Calculated properties

Calculations on K₅MnZrNbO₅F₆ [#113] with r²SCAN+U+rVV10 yield a calculated smallest direct gap of 2.72 eV.
Calculations on CaTiO₃ [#161] with r2SCAN yield a calculated smallest direct gap of 3.31 eV. Experiment gives CaTiO3 (orthorhombic perovskite, Pnma) a smallest direct gap of 3.5 eV (Gamma-Gamma, approximate).
With HSE06, we obtain for LiBiTe₂ [#166] a calculated smallest direct gap of 1.63 eV, a ρ of 6.67 g/cm³ and an energy relative to competing phases of 18 meV per atom.
With HSE06, we obtain for BiP₂O₆ [#68] a calculated smallest direct gap of 4.13 eV.
Calculations on B₂F₄ [#14] with HSE06+D3 yield a calculated smallest direct gap of 6.81 eV, a ρ of 1.94 g/cm³ and an energy relative to competing phases of 151 meV per atom. As measured, B2F4 (P21/c) has a density of 1.92 g/cm³ (monoclinic, calculated from crystal structure).
Calculations on YTaRu₄SnGe [#123] with HSE06 yield a calculated smallest direct gap of 0.57 eV.
With HSE06, we obtain for As₂TeS₂ [#5] a calculated smallest direct gap of 1.81 eV.
With HSE06, we obtain for Eu3Ta2O8 [I41/a] a calculated smallest direct gap of 1.76 eV.
Calculations on NaN₃H [#1] with HSEsol yield a calculated smallest direct gap of 4.52 eV, a ρ of 1.74 g/cm³ and an energy relative to competing phases of 41 meV per atom.
With HSEsol, we obtain for La2Ti4O11 [P21] a calculated smallest direct gap of 3.99 eV, a calculated band-gap energy (incl. SOC) of 3.92 eV, a ρ of 5.66 g/cm³ and an energy relative to competing phases of 98 meV per atom.
Calculations on ScAlO₃ [#194] with HSE06 yield a calculated smallest direct gap of 6.31 eV, a ρ of 3.86 g/cm³ and an energy relative to competing phases of 23 meV per atom. In experiments on ScAlO3 (perovskite, Pnma), the density is 4.28 g/cm³.
Calculations on Li2GeSe2 [P21/m] with HSE06 yield a calculated smallest direct gap of 1.15 eV and a calculated band-gap energy (incl. SOC) of 1.08 eV.